Calculated properties

Si5C2Ge3 (C2, No. 5), Sn-on-Ge substitution (site 1 of 2), 1 in 9 by r2SCANh → theoretical largest energy gap near the Fermi level 1.282 eV, theoretical E_LUMO − E_HOMO 1.282 eV
Sc3AlO6 (R3, No. 146), neutral Sc on the Al site, 40-atom cell by PBEsol → theoretical largest energy gap near the Fermi level 4.366 eV, theoretical E_LUMO − E_HOMO 4.366 eV
hexagonal perovskite rubidium nickel chloride, neutral Ni vacancy, 30-atom cell by r2SCAN (remark: not the ground state) → theoretical largest energy gap near the Fermi level 1.445 eV, theoretical E_LUMO − E_HOMO 0.000 eV
BaTiO3 (Amm2), Cl substituting for O (next to 2 Ti), 5.56% Cl by PBEsol → theoretical largest energy gap near the Fermi level 1.815 eV, theoretical E_LUMO − E_HOMO 0.000 eV [expt.: undoped BaTiO3 (tetragonal, P4mm): band gap 3.3 eV]
WMoSe2Te2 (P3m1, No. 156), neutral Mo on the W site, under +2.25% of biaxial strain in the (0001) plane, 24-atom cell by HSE06@PBE → theoretical largest energy gap near the Fermi level 1.082 eV, theoretical E_LUMO − E_HOMO 1.082 eV
tin carbide (SnC) (P63mc, No. 186), Sb-on-Sn substitution (site 2 of 2), 1 in 16 by PBEsol → theoretical largest energy gap near the Fermi level 0.735 eV, theoretical E_LUMO − E_HOMO 0.000 eV
Ga3BAs4 (P-43m), S substituting for As, 1 in 16 by PBE → theoretical largest energy gap near the Fermi level 0.416 eV, theoretical E_LUMO − E_HOMO 0.000 eV
zinc chromite (ZnCr2O4) (I41/amd, No. 141), neutral O self-interstitial, 28-atom cell by HSE06 → theoretical largest energy gap near the Fermi level 4.110 eV, theoretical E_LUMO − E_HOMO 4.110 eV, net spin magnetic moment per cell 0.000 μB, largest atomic spin magnetic moment 2.890 μB
potassium iodide (KI) (Fm-3m, No. 225) by RPBE → theoretical largest energy gap near the Fermi level 4.168 eV, theoretical E_LUMO − E_HOMO 4.168 eV [expt.: band gap 6.2 eV (B1 (NaCl-type))]
zinc selenide (ZnSe), neutral Se vacancy, 32-atom cell by PBEsol → theoretical largest energy gap near the Fermi level 1.763 eV, theoretical E_LUMO − E_HOMO 1.763 eV [expt.: undoped ZnSe (F-43m): band gap 2.6 eV (300 K)]
bismuth oxyselenide (Bi2O2Se) (I4/mmm, No. 139), neutral Bi vacancy, 25-atom cell by PBE (remark: doubtful: the moment doesn't fit the electron count, so bands are partly filled on this k-mesh) → theoretical largest energy gap near the Fermi level 1.006 eV, theoretical E_LUMO − E_HOMO 0.000 eV
lithium aluminum hydride (LiAlH4) (Cmm2, No. 35), neutral Al vacancy, under +0.75% of biaxial strain in the (110) plane, 48-atom cell by PBEsol0 → theoretical largest energy gap near the Fermi level 3.739 eV, theoretical E_LUMO − E_HOMO 3.739 eV, net spin magnetic moment per cell 3 μB, largest atomic spin magnetic moment 0.239 μB